Simulation summary

When Ga5AlP3As3 (P3m1) is calculated with DFT-LDA (remark: doubtful: it includes the strain energy of another functional's geometry), the energy of formation is -0.39 eV/atom.
When NaCuCdS2 (P3m1) is calculated with r2SCAN meta-GGA, the volume is 20.0 Å³/atom.
We ran PET-OMAD-S (machine-learned potential) on PbCd2SeTe2 (Cm) (remark: without LO-TO splitting) and found that its top optical phonon is 182 cm-1.
When ordered Ca<sub>2</sub>SiSe<sub>3.5</sub>S<sub>0.5</sub> (Pm) is calculated with r2SCAN meta-GGA, the volume is 25.6 Å³/atom.
When ZrHf<sub>2</sub>Ru (P4mm) is calculated with DFT (PBEsol), the energy of formation is -0.30 eV/atom.
We ran r2SCANh on PoS<sub>2</sub> (P-1) and found that its calculated band gap is 1.65 eV.
When Ba<sub>2</sub>Cu<sub>2</sub>HfSeS<sub>4</sub> (C2/m) is calculated with r2SCAN meta-GGA, the density is 5.675 g/cm³, the mean distance to the nearest neighbour is 2.513 Å, the lattice constant a is 13.70 Å, the lattice constant b is 3.960 Å, the lattice constant c is 9.419 Å and the β of the conventional cell is 115.5 °.
When ordered WSe<sub>1.25</sub>Te<sub>0.75</sub> (P3m1) (uniaxial strain ε = +1% along [1-100]) is calculated with r2SCAN+rVV10, the lattice constant a is 3.408 Å, the lattice constant c is 27.08 Å, the density is 9.278 g/cm³, the mean distance to the nearest neighbour is 2.598 Å, the shortest distance from W to its first shell of neighbours is 2.541 Å and the longest distance from W to its first shell of neighbours is 2.712 Å.
We ran DFT (PBEsol) on BeMg<sub>2</sub>Zn<sub>2</sub>Te<sub>5</sub> (R3m) and found that its volume is 28.7 Å³/atom.
We ran r2SCAN meta-GGA on CaSb2SnO6 (R3) (+1.5% shear strain between [1-100] and [0001]) (remark: doubtful) and found that its energy relative to the unstrained cell is 0.235 meV/atom and its shear stress is 0.301 GPa.
We ran PET-OMat-S (machine-learned potential) on C49 hafnium disilicide (Cmcm) and found that its lowest optical phonon at the zone centre (negative if imaginary) is 103.7 cm⁻¹.
We ran DFT (PBEsol) on ordered Sn<sub>0.125</sub>Ge<sub>0.125</sub>Si<sub>0.75</sub> (Pm) (under +2.25% shear between [100] and [001]) and found that its energy relative to the unstrained cell is 1.395 meV/atom and its shear stress is 0.908 GPa.
We ran PET-MAD-S 1.6 (machine-learned potential) on RbIrS2 (R-3m) and found that its elastic constant C44 is 37.29 GPa, its Poisson's ratio (Hill average) is 0.261, its longitudinal speed of sound in a polycrystal is 4.390 km/s, its transverse speed of sound in a polycrystal is 2.498 km/s and its elastic Debye temperature is 299.1 K.
When Ca<sub>2</sub>MgSbBi (Cmc2<sub>1</sub>) is calculated with r2SCAN meta-GGA, the calculated smallest direct gap is 1.031 eV.
We ran DFT (PBEsol) on dialuminum triselenide (R-3) and found that its calculated band gap is 1.16 eV. Experiment gives Al2Se3 (wurtzite, P63mc) a band gap of 3.1 eV (298 K).
When CaHOF (R3m) ((0001) biaxial strain, ε = +1.6%) is calculated with vdW-DF3-opt2, the volume is 13.8 Å³/atom.